{"compound": "amorphous Al0.58Si0.22Sr0.2Ox", "method": "r2SCAN+rVV10", "remark": "a learned potential made the glass", "harmonic heat capacity (500 K) [J/(g K)]": 0.820, "harmonic heat capacity (600 K) [J/(g K)]": 0.863}
{"compound": "amorphous Ta88Zr12 oxide", "method": "r2SCAN+rVV10", "remark": "a learned potential made the glass", "harmonic heat capacity (500 K) [J/(g K)]": 0.360, "harmonic heat capacity (600 K) [J/(g K)]": 0.374}
{"compound": "amorphous Zn0.75Si0.25Ox", "method": "r2SCAN+rVV10", "remark": "a learned potential made the glass", "harmonic heat capacity (500 K) [J/(g K)]": 0.644, "harmonic heat capacity (600 K) [J/(g K)]": 0.669}
{"compound": "amorphous Ca36B35Al29 oxide", "method": "r2SCAN+rVV10", "remark": "a learned potential made the glass", "harmonic heat capacity (500 K) [J/(g K)]": 0.993, "harmonic heat capacity (600 K) [J/(g K)]": 1.05}
{"compound": "amorphous Al76Y12Zr12 oxide", "method": "r2SCAN+rVV10", "remark": "a learned potential made the glass", "harmonic heat capacity (100 K) [J/(g K)]": 0.206, "harmonic heat capacity (150 K) [J/(g K)]": 0.347, "harmonic heat capacity (200 K) [J/(g K)]": 0.468, "harmonic heat capacity (250 K) [J/(g K)]": 0.566, "harmonic heat capacity (300 K) [J/(g K)]": 0.642, "harmonic heat capacity (400 K) [J/(g K)]": 0.745}
{"compound": "amorphous Ge–Te–S (27 at.% Ge, 23 at.% Te and 50 at.% S)", "method": "r2SCAN+rVV10", "remark": "a learned potential made the glass", "harmonic heat capacity (500 K) [J/(g K)]": 0.369, "harmonic heat capacity (600 K) [J/(g K)]": 0.374}
{"compound": "amorphous B0.059C0.941:H (15 at.% H, density 1.950 g/cm³)", "method": "r2SCAN+rVV10", "remark": "a learned potential made the glass", "harmonic heat capacity (100 K) [J/(g K)]": 0.173, "harmonic heat capacity (150 K) [J/(g K)]": 0.333, "harmonic heat capacity (200 K) [J/(g K)]": 0.509, "harmonic heat capacity (250 K) [J/(g K)]": 0.687, "harmonic heat capacity (300 K) [J/(g K)]": 0.859, "harmonic heat capacity (400 K) [J/(g K)]": 1.17}
{"compound": "amorphous Hf0.6Y0.16Zr0.16Mg0.08Ox", "method": "r2SCAN+rVV10", "remark": "a learned potential made the glass", "harmonic heat capacity (500 K) [J/(g K)]": 0.380, "harmonic heat capacity (600 K) [J/(g K)]": 0.392}
{"compound": "amorphous Si90H10 at 2.382 g/cm³", "method": "r2SCAN+rVV10", "remark": "a learned potential made the glass", "harmonic heat capacity (500 K) [J/(g K)]": 0.868, "harmonic heat capacity (600 K) [J/(g K)]": 0.895}
{"compound": "amorphous Ge–As–Sb–Te (14 at.% Ge, 8 at.% As, 14 at.% Sb and 64 at.% Te)", "method": "r2SCAN+rVV10", "remark": "a learned potential made the glass", "harmonic heat capacity (500 K) [J/(g K)]": 0.215, "harmonic heat capacity (600 K) [J/(g K)]": 0.216}
{"compound": "amorphous HfYOx (Hf:Y = 90:10)", "method": "r2SCAN+rVV10", "remark": "a learned potential made the glass", "harmonic heat capacity (100 K) [J/(g K)]": 0.118, "harmonic heat capacity (150 K) [J/(g K)]": 0.176, "harmonic heat capacity (200 K) [J/(g K)]": 0.221, "harmonic heat capacity (250 K) [J/(g K)]": 0.255, "harmonic heat capacity (300 K) [J/(g K)]": 0.279, "harmonic heat capacity (400 K) [J/(g K)]": 0.311}
{"compound": "amorphous Ti–Ta–Cu (55 at.% Ti, 30 at.% Ta and 15 at.% Cu)", "method": "DFT (r2SCAN)", "remark": "a learned potential made the glass; some cells are partly ordered", "harmonic heat capacity (500 K) [J/(g K)]": 0.271, "harmonic heat capacity (600 K) [J/(g K)]": 0.273}